First-principles data

tetragonal Sn<sub>2</sub>Sb [I4<sub>1</sub>/amd, tetragonal] by r2SCAN+rVV10 → mass per unit volume 7.18 g/cm³, energy relative to competing phases 68 meV per atom, cohesive energy of the solid 3.18 eV/atom, N(E<sub>F</sub>) 0.49 per eV per atom
triclinic CuAu<sub>3</sub>O<sub>6</sub> [P1, triclinic] by r²SCAN → mass per unit volume 10.02 g/cm³, energy relative to competing phases 37 meV per atom, cohesive energy of the solid 3.35 eV/atom
hexagonal CaZnSn<sub>3</sub>O<sub>8</sub> [P6<sub>3</sub>mc, hexagonal] by r²SCAN → mass per unit volume 5.68 g/cm³, energy relative to competing phases 82 meV per atom, cohesive energy of the solid 4.77 eV/atom
rhombohedral Sc<sub>3</sub>Ru<sub>3</sub>RhSn [R-3m, rhombohedral] by r²SCAN → mass per unit volume 8.45 g/cm³, energy relative to competing phases -20 meV per atom, cohesive energy of the solid 5.67 eV/atom, N(E<sub>F</sub>) 0.35 per eV per atom